polar Pca2₁ phase of Hf0.5Zr0.5O2 with 25 cat.% Ce, zero pressure, single Hf12Zr12Ce8O64 SQS realization, uniform (no nucleation or domain walls) switching via Pbcm with through-plane O displacement past the cations
functional: DFT (r2SCAN)
remark: not checked against measurements
activation barrier for ferroelectric switching: 150.2 meV per formula unit
E_reversed − E_initial (dopants fixed in place): 1.8 meV per formula unit
Ps = ΔP/2 along the c axis: 77.2 μC cm⁻²

polar Pca2₁ phase of ZrO2 with 6.25 cat.% Ti, biaxially strained (-2%) (111) film, single Zr30Ti2O64 SQS, coherent polarization reversal through the tetragonal structure
functional: DFT (PBEsol)
remark: not checked against measurements
activation barrier for ferroelectric switching: 29.6 meV per formula unit
E_reversed − E_initial (dopants fixed in place): -1.6 meV per formula unit
Ps = ΔP/2 along the c axis: 58.6 μC cm⁻²